DFT results

| Crystal | Case | Method | Upward displacement of the SiBr after 9.1 fs [angstrom] | Upward displacement of the SiBr after 18.58 fs [angstrom] | Upward displacement of the SiBr after 28.37 fs [angstrom] | Upward displacement of the SiBr after 38.53 fs [angstrom] | Upward displacement of the SiBr after 50.91 fs [angstrom] | Upward displacement of the SiBr after 62.08 fs [angstrom] |
|---|---|---|---|---|---|---|---|---|
| H/Si(111) (initially one H atop each surface Si) with 2.6 × 10¹⁴ cm⁻² of the H replaced by Br | recoil ejection of SiBr from the surface, one run with SiBr recoiling as a unit at an initial 18.73 eV along the outward normal, bound to the surface by 3 Si–Si bonds, its Si starting 2.25 Å below the uppermost atom, 1.15 nm² supercell at 0 K | r2SCAN molecular dynamics | 0.52 | 1.04 | 1.54 | 2.02 | 2.58 | 3.06 |